DFT results

According to LAK on r²SCAN geometries, a Zn atom (bonded to 4 O; 2.67 Å from the defect) at an O vacancy (charge +2; the missing O was bonded to 1 In, 1 Ga and 1 Zn; nearest metals In at 2.5 Å, Zn at 2.7 Å, Ga at 2.8 Å, Zn at 3.0 Å and In at 3.1 Å) in amorphous InGaZnO4 of low density (5.24 g/cm³) (remark: such values missed their lab check; a learned potential made the glass) has a C_Q(⁶⁷Zn) of 21.1 MHz.